Crystal & System & Functional & Remark & PKa at 25 °C & Standard Gibbs energy of reaction at 25 °C [kJ/mol] \\
\hline
reaction [Pt(HSO4)(H2O)3]⁺(aq) ⇌ [Pt(SO4)(H2O)3](aq) + H⁺(aq) & ligand, in any protonation state: sulfate & ωB97M-V/SMD//B3LYP-D4 with no outer waters and a literature proton hydration energy & this method missed its lab check; the method's mean absolute error on like measurements is 4.1 log units & -8.2 & -46.6 \\